Computed values

compound	symmetry	method	remark	result
Br5 In1 Rb2	#123	GGA-PBEsol	-	C11 23.31 GPa; C12 2.10 GPa; C13 4.18 GPa; C33 42.58 GPa; C44 -0.55 GPa; highest zone-center phonon frequency of the computed cell 195.5 cm-1
K1 O9 Rb2 Ta3	#156	HSE06 hybrid DFT	-	C11 259.7 GPa; C12 98.71 GPa; C13 55.94 GPa; C33 264.5 GPa; C44 23.98 GPa; highest zone-center phonon frequency of the computed cell 888.4 cm-1
Ca1 F1 Se2 Y1	#129	PET-MAD-S 1.6 (machine-learned potential)	-	C11 112.9 GPa; C12 36.46 GPa; C13 38.30 GPa; C33 87.75 GPa; C44 -2.32 GPa
RbAu3Si	R3m	GGA-PBEsol	-	C11 55.26 GPa; C12 137.5 GPa; C13 49.38 GPa; C33 73.16 GPa; C44 -55.39 GPa
Cs1 I2 Li1	#129	MACE-MPA-0 (machine-learned potential)	-	C11 9.77 GPa; C12 19.72 GPa; C13 2.92 GPa; C33 23.48 GPa; C44 3.78 GPa
F3 K1 Li2	#139	GGA-PBEsol	doubtful: the cell is unstable against strain in DFT	C11 50.72 GPa; C12 102.9 GPa; C13 14.39 GPa; C33 87.75 GPa; C44 17.58 GPa
Co2 N2 Sr1	#140	PET-OMat-S (machine-learned potential)	doubtful: the cell is unstable against strain in DFT	C11 260.1 GPa; C12 288.3 GPa; C13 18.99 GPa; C33 98.10 GPa; C44 15.01 GPa
Ba1 Fe2 O6 Sr2	#139	rigid-ion Morse (force field)	not the ground state	C11 123.5 GPa; C12 137.4 GPa; C13 55.95 GPa; C33 168.3 GPa; C44 42.51 GPa
BaVF6	R-3m	GGA-PBEsol	doubtful: the cell is unstable against strain in DFT	C11 29.75 GPa; C12 106.2 GPa; C13 32.32 GPa; C33 109.8 GPa; C44 -34.14 GPa
Au2 Ga1 Sb1	#122	PET-OMat-S (machine-learned potential)	doubtful: the cell is unstable against strain in DFT	C11 47.31 GPa; C12 44.84 GPa; C13 74.80 GPa; C33 176.3 GPa; C44 0.60 GPa
Ag1 Ba1 Na1 S4 Sn1	#82	PET-OMat-S (machine-learned potential)	-	C11 62.06 GPa; C12 33.93 GPa; C13 25.31 GPa; C33 39.06 GPa; C44 13.07 GPa
Au1 Rh4 Ti3	#166	PET-OMAD-S (machine-learned potential)	-	C11 295.7 GPa; C12 184.3 GPa; C13 141.8 GPa; C33 288.6 GPa; C44 29.97 GPa
TaRhCoZn	F-43m	GGA-PBEsol	doubtful: the cell is unstable against strain in DFT	C11 204.2 GPa; C12 232.1 GPa; C44 108.8 GPa
Au1 Mg4 Pd3	#166	EAM (force field)	-	C11 164.0 GPa; C12 76.60 GPa; C13 50.66 GPa; C33 190.6 GPa; C44 18.88 GPa
Na1 O1	#187	WC	-	C11 104.9 GPa; C12 50.20 GPa; C13 7.54 GPa; C33 94.18 GPa
Ac1 I1 O2 Sr1	#107	MACE-MPA-0+D3(BJ) (machine-learned potential)	-	C11 110.9 GPa; C12 32.28 GPa; C13 23.58 GPa; C33 53.32 GPa; C44 12.47 GPa
Ge2 Mo1 Zr2	#127	r2SCAN meta-GGA	doubtful	C11 202.4 GPa; C12 206.5 GPa
Cs2 F6 Hg1	#225	GGA-PBEsol	-	C11 10.73 GPa; C12 16.08 GPa; C44 5.31 GPa
C4 Si2 Ti1 W1	#156	GGA-PBEsol	doubtful: the cell is unstable against strain in DFT	C11 374.0 GPa; C12 130.7 GPa; C13 125.5 GPa; C33 407.5 GPa; C44 -17.29 GPa
Al3 Ga2 Zn3	#166	GGA-PBEsol	doubtful	C11 66.13 GPa; C13 88.09 GPa; C33 94.40 GPa; C44 14.26 GPa
Ag1 Mg6 Pt2	#164	EAM (force field)	-	C11 133.1 GPa; C12 58.01 GPa; C13 29.09 GPa; C33 101.9 GPa; C44 17.93 GPa
K1 Nb3 O9 Rb2	#156	MACE-MPA-0 (machine-learned potential)	-	C11 169.4 GPa; C12 59.38 GPa; C13 33.50 GPa; C33 184.2 GPa; C44 21.38 GPa
K1 Se4 Ta1 Tl2	#121	GGA-PBEsol	-	C11 52.88 GPa; C12 9.58 GPa; C13 8.98 GPa; C33 32.86 GPa
As2 Sb1 Sn4	#121	PET-OMat-S (machine-learned potential)	-	C11 40.51 GPa; C12 40.41 GPa; C13 23.80 GPa; C33 33.37 GPa; C44 0.29 GPa
Cr1 K1 Li1 O4	#82	PET-MAD-S 1.6 (machine-learned potential)	doubtful: the cell is unstable against strain in DFT	C11 48.20 GPa; C12 24.01 GPa; C13 26.32 GPa; C33 35.82 GPa; C44 -46.37 GPa
Cu2 Ga1 Ni3	#164	PET-OMat-S (machine-learned potential)	doubtful: the cell is unstable against strain in DFT	C11 287.6 GPa; C12 131.2 GPa; C13 87.61 GPa; C33 326.1 GPa; C44 37.44 GPa
Ba5Sr2	R-3m	SevenNet-0 (machine-learned potential)	-	C11 33.04 GPa; C12 15.72 GPa; C13 9.04 GPa; C33 39.32 GPa; C44 3.05 GPa
Hf1 Mg2 Pt3	#164	SevenNet-l3i5 (machine-learned potential)	-	C11 174.0 GPa; C12 137.3 GPa; C13 84.89 GPa; C33 190.7 GPa; C44 8.04 GPa
Au7 Ge2 In1	#139	MACE-MPA-0 (machine-learned potential)	-	C11 100.4 GPa; C12 78.66 GPa; C13 87.39 GPa; C33 100.7 GPa; C44 12.43 GPa
K2Sr2Ge2O7	P-3	MACE-MPA-0 (machine-learned potential)	doubtful: the cell is unstable against strain in DFT	C11 -31.77 GPa; C12 90.64 GPa; C13 -7.09 GPa; C33 35.31 GPa; C44 -135.0 GPa
Ge1 Nb1 Ti1	#139	PET-OMAD-S (machine-learned potential)	-	C11 154.6 GPa; C12 155.2 GPa; C13 88.23 GPa; C33 285.9 GPa; C44 46.16 GPa
tetragonal YNbO4	-	GGA-PBEsol	doubtful: the cell is unstable against strain in DFT	C11 255.4 GPa; C12 130.8 GPa; C13 68.33 GPa; C33 212.4 GPa; C44 32.99 GPa